DFT results

Na2CuP in P63/mmc was studied in r²SCAN, where its bulk modulus K equals 42 GPa. ArTl$_2$F$_6$ in Fm$\bar{3}$m, #225 was studied in r²SCAN, where its bulk modulus K equals 81 GPa. Within r²SCAN, EuVO$_2$N in P4/mmm, #123 is found to have a bulk modulus K of 202 GPa. Within r²SCAN, BaMnRuSb$_2$ in P4/nmm, #129 is found to have a bulk modulus K of 51 GPa. Within r²SCAN, Gd$_4$Pt$_3$Tl$_4$ in P$\bar{4}$3m, #215 is found to have a bulk modulus K of 64 GPa. Within r²SCAN, LaPtB in I4$_1$md, #109 is found to have a bulk modulus K of 123 GPa. Within r2SCAN+rVV10, Tl$_3$WO$_3$F$_3$ in P2$_1$, #4 is found to have a bulk modulus K of 40 GPa. MnWO₃F₃ in P1 was studied in r2SCAN+U, where its bulk modulus K equals 35 GPa.